According to v2-sregTM, a VIr2(001) slab (I4_1/amd) (11.5 Å slab) (remark: doubtful) has an electron work function of 5.17 eV.

According to rVV10, a 2D sheet of FeNiSe4 (C2/m) (number of layers: 2) has an electron work function of 5.30 eV.

According to r2SCAN meta-GGA, the (11-20) surface of Co2BiO6 (P-31m) (4.9 Å film) has an electron work function of 6.43 eV.

At the r2SCAN meta-GGA level, the (101) surface of Pt2Ni3Al5 (P4/mmm) (11.6 Å film) shows an electron work function of 4.34 eV.

According to HSE06 hybrid DFT, a MgYAl(10-10) slab (P6_3/mmc) (17.4 Å slab) has an electron work function of 3.61 eV.

According to r2SCAN meta-GGA, a Ti2NSb(10-10) slab (P6_3/mmc) (13.9 Å slab) has an electron work function of 3.48 eV.

According to BEEF-vdW, a TiMo3(010) slab (Cmmm) (11.2 Å slab) has an electron work function of 4.67 eV.

According to r2SCAN meta-GGA, iron replacing platinum in a sheet of platinum disulphide (x_Fe = 8.33%) has an electron work function of 5.91 eV.